Simulation summary

Q: What does ωB97M-V/SMD//B3LYP-D4 with no outer waters give for aqueous [Bi(C2H5O7P2)(H2O)4] (roughly pentagonal bipyramidal, singlet, ligand bound by 1 alcohol O and 2 phosphoryl O, protonated at phosphoryl O ×2; ligand, in any protonation state: 1-hydroxyethane-1,1-diphosphonate)?
A: The Bi–O Wiberg bond order to the ligand's alcohol group is 0.56, the Wiberg bond order between Bi and the ligand's phosphoryl O is 0.35, the lowest Bi–O(H2O) WBI is 0.14 and the Bi–H₂O Wiberg bond order (highest value) is 0.20.